First-principles data

RPBE on r2SCAN geometries gives substitutional Ge on the W site in amorphous WSi2 (avg. over sites) (remark: not checked against measurements; a learned potential made the glass; other atoms move most in some hops; some hops differ from the host atom's; only 2 sites gave a value; sites were chosen for an easy hop of the host's atom) an activation energy of the vacancy hop relative to W's own (barrier difference less binding) of -1.60 eV.

HSE06 on r2SCAN geometries gives a Ga atom (bonded to 4 O; 3.79 Å from the defect) at an O vacancy (charge 0; the missing O was bonded to 1 Ga and 2 Zn; nearest metals Zn at 1.5 Å, Ga at 1.7 Å, Zn at 1.9 Å, Ga at 3.2 Å and In at 3.6 Å) in amorphous In-Ga-Zn-O (In:Ga:Zn = 1:4:1) (remark: such values missed their lab check; a learned potential made the glass; includes a lasting rearrangement of the glass) a quadrupole coupling C_Q of ⁷¹Ga of 10.4 MHz.

CCSD(T)//ωB97X-D3(BJ) gives the gas-phase dissociation SeMe(NHtBu) → SeMe + NHtBu (remark: not checked against measurements) a bond dissociation energy at 0 K of 2.33 eV.

HSE gives a vacancy–hydrogen defect pair (V_Si–H_i) in 4H-SiC [P6_3mc] (minimum-energy configuration at every charge state) (remark: the spin is unsure; not checked against measurements) a relaxation volume (charge -1, Fermi level at the valence band top) of 3.0 Å³, a relaxation volume (charge -1, Fermi level at the conduction band bottom) of 2.6 Å³, a slope of the formation energy with tensile biaxial strain in the (001) plane (charge -1, Fermi level at the valence band top) of -13 meV/% and a slope of the formation energy with tensile strain under uniaxial stress along [100] (charge -1, Fermi level at the valence band top) of -5 meV/%.

r²SCAN gives ZrSi2 [Cmcm] (C49 structure, axes c < a < b, in tension along [100], other stresses relaxed) a stiffness of the softest long-wavelength acoustic wave (at 7.5% tensile strain) of 64.2 GPa.

rev-vdW-DF2 gives CH3CH2C(ads) on Ti5Si3(0001) with Si/Ti termination (remark: the program warned about an electronic state) a shortest bond from adsorbate C to surface Ti of 1.98 Å, a shortest bond from adsorbate C to surface Si of 2.16 Å, a shortest bond from adsorbate H to surface Ti of 2.08 Å, a longest C-C bond length within the adsorbate of 1.53 Å and a longest C-H bond length within the adsorbate of 1.16 Å.

PBE0-D3(BJ)//ωB97X-D3(BJ) predicts that the gas-phase dissociative ionization e⁻ + CoCp(C2Me2)(CO) → CoCp(CO)⁺ + MeC≡CMe + 2 e⁻ (C2Me2: 2-butyne) (remark: not checked against measurements; the double hybrid and the other functionals disagree; a ground state's spin is unsure) has a thermochemical threshold energy at 0 K of 8.07 eV.

r2SCAN molecular dynamics predicts that a recoiling As atom in InGaAs2 (CuAu-ordered zinc blende structure, bonded to 2 Ga and 2 In, 144-atom cell at 0 K, kicked along [1 -0.15 -0.7], 42° from pointing at a bonded neighbour, on a line that passes 1.1 Å from the As atom 4.2 Å ahead, one trajectory after a recoil of 15.7 eV) has a potential energy over the perfect crystal's (at 676.29 fs) of 10.13 eV and a potential energy over the perfect crystal's (at 1013.79 fs) of 8.80 eV.

DD-RSH-CAM predicts that the cobalt interstitial (Co_i) in Al2MgO4 spinel [Fd-3m] (remark: a lower state may be missing; less sure for a partly filled d or f shell; the carriers may be the host's own; a charge may not be stable; the host's gap may be too wide; this method missed its lab check) has a transition level above valence band (+4/+3) of 0.59 eV and a transition level below conduction band (+4/+3) of 8.64 eV.

r²SCAN predicts that interstitial sodium diffusion in Ta4N5 [I4/m] has a Bader charge of Na (in the lowest state) of 0.82 e, a magnetic moment of Na (in the lowest state) of 0 μB, a relaxation volume (in the lowest state) of 5.4 Å³ and a shortest Na-N distance (in the lowest state) of 2.21 Å.

r2SCAN with HSE06 band edges gives a strontium-for-indium substitution (Sr_In) in hexagonal InN (remark: an unsure finite-size correction; may be too deep; this method missed its lab check) a transition level above valence band (0/-1) of 0.56 eV and a transition level below conduction band (0/-1) of 0.12 eV.

r2SCAN with half a core hole gives an O atom (neighbours In at 2.16 Å (which has 6 O), In at 2.17 Å (6 O), In at 2.29 Å (6 O), In at 2.32 Å (6 O), In at 2.53 Å (6 O)) in amorphous In2O3 (a-In2O3) (quenched sample no. 5, free of defects, convolved with a 1 eV broadening function, energies calibrated on the observed peak of ZnO) (remark: not checked against measurements; a learned potential made the glass) a peak cross-section of the O K-edge absorption (1st of 2 peaks) of 1.21 Mb and a peak cross-section of the O K-edge absorption (2nd of 2 peaks) of 1.12 Mb.

rev-vdW-DF2 predicts that SiH2Cl2 adsorbed on Si-terminated C54-TiSi2(111) precovered with 10.3 CH3 per nm² (1.36 nm² cell) (remark: the surface itself rearranges; the layer rearranges into a lower form than its reference; an adsorbed state may be short-lived; the layer has a lower arrangement that the search missed; may include a further rebuilding of the surface) has a longest Cl-Si bond length within the adsorbate of 2.06 Å and a Si-H bond length within the adsorbate of 1.48 Å.

r2SCAN on r2SCAN+rVV10 geometries gives the adsorbed product of the step N-H* + SiI4 → N-SiI3* + HI on Si3N4(0001) (β phase, NH2: 6.0 nm⁻², NH: 6.0 nm⁻²) (areal coverage of 0.67 per square nanometer) (remark: the product may have lower forms) a shift of the vacuum level by the adsorbate (relative to the adsorbate-free surface) of 0.68 eV.

HSE06 ΔSCF on r2SCAN geometries gives a Zn atom (neighbours O at 1.87, 1.93 and 2.15 Å; H at 1.76 Å; nearest metal Zn at 2.58 Å; 1.76 Å from the defect) at an O vacancy holding one H (charge -1; as H on metal; the missing O was bonded to 4 Zn; nearest metals Zn at 1.9 Å, Zn at 1.9 Å, Zn at 2.0 Å, Zn at 2.5 Å and In at 3.0 Å) in amorphous oxide of In and Zn in the atomic ratio 1:5 (remark: not checked against measurements; a learned potential made the glass; it may ionize in a larger cell; metals trap two of the electrons, and in HSE06 such forms are almost never as stable as charge +1; without the cell's charged background, about 0.2 eV higher per unit of positive charge) a core-level Zn 2p binding-energy shift (relative to its element's mean in the defect-free film) of 0.53 eV.

harmonic transition-state theory on RPBE//rev-vdW-DF2 predicts that the reaction SiH2Cl2* → SiHCl2* + H* on Ni/Si-terminated NiSi(111) precovered with 6.9 Cl per nm² (1.16 nm² cell) has a log10 of the reaction probability per collision from the gas (300 °C, if the layer doesn't block it) of -18.3.

r2SCAN on HSE06 geometries predicts that a carbon–silicon defect pair (C_O–Si_Zr) in baddeleyite (ZrO2) (charge +3, spin 1/2, on the O site with 3 Zr at a mean 2.09 Å, about C1 symmetry, nucleus: Zr with 7 O at 2.05 to 2.46 Å, 3.21 Å from the atom with the most spin) (remark: the isotropic part is numerically unsure by about 3 MHz; the isotropic part lacks core polarization; in a test radical the isotropic part was over 25% off the all-electron value) has an isotropic ⁹¹Zr hyperfine coupling a of -24.0 MHz.

r²SCAN gives Sc diffusion along the Rh(111)/O-terminated α-quartz SiO2(0001) coincidence interface (13:4 lattice match, 13.9° rotation, strains of -1.5% and -1.5% in SiO2) (remark: this method missed its lab check; an idealized interface; metastable, as the host can rebuild around the defect) an activation energy including any defect formation (along [-101]) of 1.72 eV, an activation energy including any defect formation (along [1-21]) of 1.72 eV, an activation energy in the easiest direction minus the bulk's of -1.79 eV and an activation energy in the easiest direction minus the bulk's, plus the segregation energy of -4.87 eV.

RPBE//rev-vdW-DF2 predicts that the elementary step MoF6* → MoF5* + F* on the Si termination of Mo3Si(110) at 14.8 nm⁻² H precoverage (in-plane cell area 1.35 nm²) (remark: any barrier to entering the layer is left out) has an energy of the transition state relative to the gas-phase reactant of -0.71 eV.

r2SCAN + SOC + Boltzmann transport with a constant mean free path gives Pd2Lu7Te2 [Imm2] (DFT-r2SCAN optimised structure, a_0 < c_0 < b_0) (remark: not checked against measurements) a transverse orbital magnetoresistance Δρ/ρ (averaged over three axes, with field times mean free path at 100 T nm) of 2.3 %, a transverse orbital magnetoresistance Δρ/ρ (averaged over three axes, with field times mean free path at 1000 T nm) of 82 %, a longitudinal orbital magnetoresistance Δρ/ρ (averaged over three axes, with field times mean free path at 100 T nm) of 1.2 % and a longitudinal orbital magnetoresistance Δρ/ρ (averaged over three axes, with field times mean free path at 1000 T nm) of 35 %.

r²SCAN predicts that Ge impurity in Al3Ni2 [P-3m1] (chemical potentials bounded by the elemental phases or spontaneous vacancy formation, competing compounds not considered) (remark: this method missed its lab check; this route is in doubt) has an equilibrium activation energy of diffusion by Ni vacancies, from its most stable site (Ni-rich) of 7.43 eV, an equilibrium activation energy of diffusion by Al vacancies, from its most stable site (Ni-rich) of 2.85 eV, an equilibrium activation energy of diffusion by Ni vacancies, from its most stable site (Al-rich) of 3.20 eV and an equilibrium activation energy of diffusion by Al vacancies, from its most stable site (Al-rich) of 3.94 eV.

TASK predicts that C-on-O substitutional defect near the amorphous HfO2/amorphous In3GaZn2O8 heterointerface (in the amorphous In3GaZn2O8, 2.5 Å away from interface 1) (remark: one site in one model; shallow levels aren't counted; includes a wider rearrangement of the stack; its depth differs with its charge) has a stable charge with the Fermi level at the VBM of amorphous In3GaZn2O8 of 6 e and a stable charge with the Fermi level at the CBM of amorphous In3GaZn2O8 of -2 e.

HSE gives F on O's site in amorphous Ga-Zn oxide (Ga:Zn = 2:1) (mean over 6 sites with 1 Ga + 1 Zn around the defect's anion) (remark: a learned potential made the glass; not checked against measurements; a lower hop is often missed; one hop doesn't show how mobile it is) a lowest single-hop barrier (charge +1, F moves to another place) of 1.60 eV.

ωB97X-D3(BJ) predicts that the entrance-channel complex of the gas-phase HfI4 + PH3 → Hf(PH2)I3 + HI protolysis (spin multiplicity 1) has an entropy at 298 K and 1 bar relative to the separated reactants of -142.9 J/(mol K) and a total Hirshfeld charge on the first reactant's atoms of -0.18 e.